compound, space group, case, theory, remark, formation energy [eV/atom], lab value
W2GeSi3, Cmmm, -, DFT-PBEsol, -, -0.33, -
SnSi2Ge3, "P3m1, trigonal", -, DFT (LDA), doubtful: it includes the strain energy of another functional's geometry, 0.08, -
MoSn2, P6222, -, DFT-PBEsol, -, 0.08, -
ordered W0.5Mo0.5Se2, "Cc, monoclinic", "2D form, 1L nanosheet", SevenNet-l3i5+D3(BJ) (machine-learned potential), -, -0.53, -
lithium copper oxide LiCuO2, "C2/m, monoclinic", -, LAK, doubtful: it includes the strain energy of another functional's geometry, -1.36, -
indium aluminum oxide InAlO3, "C2/m, monoclinic", -, DFT-PBE, doubtful: it includes the strain energy of another functional's geometry, -2.22, -
Hf3C2N, C2/m, -, DFT-PBE, doubtful: it includes the strain energy of another functional's geometry, -1.37, -
ordered Zr0.5Ti0.5O2, "I4_1md, tetragonal", -, DFT-PBE, -, -3.21, ZrTiO4 (Pbcn): formation enthalpy -2024.1 kJ/mol (298 K)
Co6TiSi5Ge, "P-6m2, hexagonal", -, PET-OMat-S (machine-learned potential), -, -0.51, -
titanium tin selenide TiSnSe4, "C2/m, monoclinic", "2D form, 1L nanosheet", DFT (LDA), -, -0.65, -
magnesium indium gallium oxide MgInGaO4, "Imma, orthorhombic", -, DFT-PBEsol, doubtful: it includes the strain energy of another functional's geometry, -2.08, -
BiOBr (bismuth(III) oxybromide), "Pnma, orthorhombic", -, DFT-r2SCAN, -, -1.22, BiOBr (P4/nmm): formation enthalpy -297 kJ/mol
2H-TaS2, P63/mmc, "sheet, 1 layer", DFT (LDA), doubtful: it includes the strain energy of another functional's geometry, -1.16, -
CoCu2, Fm-3m, -, DFT-PBEsol, -, 0.75, -
ordered BiSbTe0.5S2.5, "Cm, monoclinic", -, PET-OMAD-S (machine-learned potential), doubtful: it includes the strain energy of another functional's geometry, -0.30, -
Co2Ag2Al3, Cm, -, DFT-PBE, -, -0.13, -
GaS (gallium monosulfide), "R3m, rhombohedral", "2D form, 1L nanosheet", PBE+D3(BJ), -, -0.67, -
ordered B3Al0.5In0.5P2As2, "P1, triclinic", -, DFT-PBE, doubtful: it includes the strain energy of another functional's geometry, 0.00, -
SrCd2Sb2, P-3m1, -, DFT-PBEsol, -, -0.50, -
SnSSe, "P3m1, trigonal", -, PET-MAD-S 1.6 (machine-learned potential), doubtful: it includes the strain energy of another functional's geometry, -0.44, -
ordered Sc0.5In0.5N, "P2/m, monoclinic", -, DFT (LDA), doubtful: it includes the strain energy of another functional's geometry, -1.18, -
W2MoSi5Ge, C2, -, PET-MAD-S 1.6 (machine-learned potential), -, -0.22, -
titanium tin sulfide TiSnS4, "Cm, monoclinic", -, MACE-MPA-0 (machine-learned potential), doubtful: it includes the strain energy of another functional's geometry, -0.77, -
Sb2Se3 (diantimony triselenide), "Pnma, orthorhombic", -, r²SCAN+D3(BJ), doubtful: it includes the strain energy of another functional's geometry, -0.28, "formation enthalpy -127.6 kJ/mol (orthorhombic, 298 K)"